compound	space group	case	functional	result
Sn5BiSe6 (tin bismuth selenide)	No. 12	-	HSE12	density of states N(E) averaged over approximately EF ± 0.4 eV 0.239 states/eV per atom
MgZnAl4O8 (magnesium zinc aluminum oxide)	No. 160	neutral missing zinc atom (v_Zn), 56-atom supercell, referenced to the pure elements	r2SCAN meta-GGA	formation energy E_f 5.60 eV